Simulation summary

compound, case, theory, remark, principal component of A(¹⁷⁷Hf) with the smallest absolute value [MHz], intermediate-magnitude principal value of the ¹⁷⁷Hf hyperfine tensor [MHz], hafnium-177 hyperfine interaction tensor eigenvalue farthest from zero [MHz]
monoclinic HfO2, "(Li_i–Sr_Hf) defect complex, charge 0, spin 1/2, about C1 symmetry, nucleus: Hf with 7 O at 2.02 to 2.21 Å, 2.2 Å from the atom with the most spin", HSE, this charge is never the stable one; the isotropic part lacks core polarization, -8.64, -8.71, -9.75